Calculated properties

B₂NP (P4̄m2, #115) by LAK => conduction-band effective mass 0.34 m_e
Na₂YAgI₂Br₄ (P1, #1) by LDA (remark: doubtful: the cell and its end members may not have kept one structure) => E_mix (ref. Na₂YAgI₆ and Na₂YAgBr₆, both R3) -2.264 meV per atom
Zn₃Al₃SbAs₂Se₃ (Cm, #8) by HSE06 => calculated E_g 1.88 eV
tetragonal BaO₂ (I4/mmm, #139), [001]–[110] shear strain: +3% by r2SCAN => elastic strain energy 1.496 meV per atom, stress in shear 0.934 GPa
ScMnAsO (P4/nmm), +1% biaxial strain in the (001) plane, other dimensions held by CHGNet 0.3.0 (machine-learned potential) (remark: without LO-TO splitting) => highest optical phonon frequency at Γ 474 cm⁻¹
RbKNaTiOF₅ (Imm2, #44) by HSE06 => calculated min. direct gap 6.225 eV
SrAgSCl (P4/nmm, #129) by r2SCAN => mean atomic volume 23.1 Å3/atom
Ca3Zr2TiN6 (C2/m) by MACE-MPA-0 (machine-learned potential) => bulk modulus B_0 159 GPa
BaMg₂S₃ (Immm, #71) by PBEsol => length of lattice vector a 4.039 Å, unit-cell parameter b 5.164 Å, c-axis lattice parameter 12.95 Å, calculated density 3.468 g/cm3, avg. NN distance r_NN 2.605 Å
PbZn₄SeTe₄ (I4/mmm, #139) by r2SCAN => mean atomic volume 24.8 Å3/atom
La₂MgScNi₄Ga₄ (C2/m, #12) by PBEsol => bulk modulus B_0 93 GPa
CaVO₂H (P4/mmm, #123) by r²SCAN+SOC (remark: not the ground state; doubtful) => electronic density of states near the Fermi level (within about 0.2 eV) 0.389 states/eV per atom
ordered Mg₀.₇₅Hg₀.₂₅S (P4̄3m, #215), P = 3 GPa by evGW@r²SCAN => calculated min. direct gap 4.014 eV
In₄AsPSb₂ (I4̄, #82) by PBEsol (remark: without LO-TO splitting) => highest optical phonon frequency at Γ 298 cm⁻¹
Au₂B₂STe₂Se (C2, #5) by r2SCAN => calculated density 7.852 g/cm3, avg. NN distance r_NN 2.196 Å, length of lattice vector a 11.03 Å, unit-cell parameter b 6.186 Å, c-axis lattice parameter 5.567 Å, lattice parameter β (conventional cell) 119.5 deg
Pd8TeS (P-4) by HSE06 => calculated E_g 0.00 eV
CdSiF6 (R-3) by HSE06 (remark: doubtful: two programs disagree under PBEsol) => length of lattice vector a 5.231 Å
LaGeTaO₆ (P3̄1c, #163) by r²SCAN+D3(BJ)-ATM => conduction-band effective mass 1.10 m_e
CsKBrI (R3m) by PBEsol => orientationally averaged electronic relative permittivity ε_r,∞ 2.817, long-wavelength refractive index n_∞ averaged over polarisation directions 1.678, optical birefringence (extraordinary minus ordinary) 0.006
Fr2Li2ZnCuPo4 (C222) by PBEsol => enthalpy of formation -0.55 eV per atom
BaCaZn₂Si₂ (P3̄m1, #164) by PBEsol => bulk modulus B_0 53 GPa
Hf₂ZrSe₂Te₄ (P3m1, #156) by rVV10 => mean atomic volume 29.6 Å3/atom
YRhAuCd (Pmmm, #47) by r2SCAN => mean atomic volume 19.3 Å3/atom
BaCaIrAgN (Imma, #74), (001)-plane biaxial strain: +1% by PET-OMat-S (machine-learned potential) => mean atomic volume 23.3 Å3/atom